Q: What does r2SCAN+rVV10 give for a (10-11)-oriented thorium digermanide surface (space group P6/mmm, #191)?
A: The work function is 3.80 eV.

Q: What does r2SCAN+rVV10 give for the (001) face of Sc2Rh3Pb intermetallic (space group P4/mmm, #123)?
A: The work function is 4.10 eV.

Q: What does PBE give for the (111) face of CeRe2 intermetallic (space group Fd-3m, #227)?
A: The work function is 2.48 eV.

Q: What does r2SCAN give for the (0001) face of sodium niobium selenide (NaNb2Se4) (space group P-3m1, #164)?
A: The work function is 5.56 eV.

Task: estimate the r2SCAN result for the (0001) face of Mg3Au intermetallic (space group P63/mmc, #194).
Answer: work function 3.24 eV

Task: estimate the r2SCAN result for the (001) face of lanthanum magnesium silicide (LaMgSi) (space group P4/nmm, #129).
Answer: work function 2.68 eV

Task: estimate the PBE result for the (001) face of CsY2Pb2 intermetallic (space group I4/mmm, #139).
Answer: work function 2.46 eV

Q: What does r2SCAN+rVV10 give for a (001)-oriented ThGeTe surface (space group I4/mmm, #139)?
A: The work function is 4.95 eV.

Q: What does r2SCAN+rVV10 give for a (001)-oriented yttrium palladium bismuthide surface (space group P4/nmm, #129)?
A: The work function is 3.27 eV.

Q: What does PBE give for the (10-14) surface of ScNbN2 (space group R-3m)?
A: The work function is 2.70 eV.

Q: What does r2SCAN give for the (011) face of calcium samarium magnesium germanide (Ca2SmMg4Ge4) (space group Immm, #71)?
A: The work function is 2.29 eV.

Task: estimate the r2SCAN result for a (111)-oriented MgCu2-type BaPt2 surface.
Answer: work function 2.42 eV